{"compound": "orthorhombic Fe₂LiP₂", "space_group": "Fmmm", "method": "PBEsol", "density [g/cm³]": 4.844, "mean distance to the nearest neighbour [Å]": 2.303, "mean distance from Li to its 16 nearest neighbours [Å]": 2.887}
{"compound": "BaAlGaB2O7", "space_group": "R3", "method": "r2SCAN", "density [g/cm³]": 3.331, "mean distance to the nearest neighbour [Å]": 1.566, "lattice constant a [Å]": 5.041, "lattice constant c [Å]": 24.98, "mean distance from Ga to its 4 nearest neighbours [Å]": 1.836, "mean distance from Al to its 4 nearest neighbours [Å]": 1.740}
{"compound": "Sr6As3P", "space_group": "Cm", "method": "PBEsol", "density [g/cm³]": 4.165, "mean distance to the nearest neighbour [Å]": 3.103, "lattice constant a [Å]": 16.13, "lattice constant b [Å]": 5.181, "lattice constant c [Å]": 8.972, "β of the conventional cell [°]": 123.8}
{"compound": "Ni3Ag5Au4In4", "space_group": "P-43m", "method": "r2SCAN", "density [g/cm³]": 12.06, "mean distance to the nearest neighbour [Å]": 2.762, "lattice constant a [Å]": 6.466, "mean distance from Ni to its 8 nearest neighbours [Å]": 2.777, "mean distance from Ag to its 8 nearest neighbours [Å]": 2.814}
{"compound": "monoclinic Ni₂CoFe", "space_group": "Pm", "method": "r2SCAN", "density [g/cm³]": 8.803, "mean distance to the nearest neighbour [Å]": 2.443, "lattice constant a [Å]": 5.169, "lattice constant b [Å]": 3.276, "lattice constant c [Å]": 8.175, "β of the conventional cell [°]": 108.4}
{"compound": "monoclinic Ga₃In₃P₂As₄", "space_group": "Pm", "method": "r2SCAN", "density [g/cm³]": 5.147, "mean distance to the nearest neighbour [Å]": 2.469, "lattice constant a [Å]": 7.151, "lattice constant b [Å]": 4.094, "lattice constant c [Å]": 10.09, "β of the conventional cell [°]": 90.37}
{"compound": "Ti9Zn3C2N", "space_group": "P-3m1", "method": "r2SCAN", "density [g/cm³]": 5.234, "mean distance to the nearest neighbour [Å]": 2.232, "lattice constant a [Å]": 5.836, "lattice constant c [Å]": 7.152, "mean distance from N to its 6 nearest neighbours [Å]": 2.055, "mean distance from C to its 6 nearest neighbours [Å]": 2.068}
{"compound": "cubic FeCo₂Ge", "space_group": "Pm3̄m", "method": "r2SCAN", "density [g/cm³]": 8.727, "mean distance to the nearest neighbour [Å]": 2.463, "lattice constant a [Å]": 5.723, "mean distance from Ge to its 8 nearest neighbours [Å]": 2.494}